Calculated properties

Formula & System & Functional & Remark & Result \\
\hline
formation of [ReO3(C2HO4)(H2O)2] from [ReO3(OH)(H2O)] and C2H2O4 in aqueous solution & ligand, in any protonation state: oxalate & ωB97M-V/SMD//B3LYP-D4 with 12 explicit outer waters plus a DLPNO-CCSD(T) correction found without them & not checked against measurements, and ωB97M-V/SMD's mean absolute error on binding constants is 2.5 log units; a species may have a lower form & decadic logarithm of K_eq at 25 °C 0.5 \\
gaseous AlMeI & name: iodo(methyl)aluminium & binary-encounter-Bethe (BEB) theory on G0W0 levels//ωB97X-D3(BJ) & not checked against measurements & ⟨σ_ion v⟩ for Maxwellian electrons at kT_e = 2 eV 8.6e-16 m³/s; ⟨σ_ion v⟩ for Maxwellian electrons at kT_e = 3 eV 5.4e-15 m³/s; ⟨σ_ion v⟩ for Maxwellian electrons at kT_e = 5 eV 2.8e-14 m³/s; ⟨σ_ion v⟩ for Maxwellian electrons at kT_e = 10 eV 1.2e-13 m³/s \\